Computed values

## Ga vacancy near the pseudomorphic Al<sub>0.25</sub>Ga<sub>0.75</sub>N/GaN(0001) interface, 3.6 Å into the GaN from interface 1, the Ga face, (0001), of GaN against Al0.25Ga0.75N, at a site bonded to 4 N
DFT-HSE06 results
remark: one site in one model
net spin moment, q = -1: 2 μB
d(N–N), shortest across the vacancy in the -1 charge state: 3.42 Å
max. Hirshfeld spin per atom (N, q = -1): 0.74 μB

## Ge dangling bond (backed by three Si) with added Cl near the interface of SiO2 on relaxed Si0.75Ge0.25(001), 0.6 Å into the Si0.75Ge0.25 from interface 2
DFT-HSE06 results
remark: one site in one model
net spin moment, q = 0: 0.00 μB
nearest-neighbor distance of the Cl atom, to Ge, charge state 0: 2.169 Å
IAO charge of the Cl atom, charge state 0: -0.28 e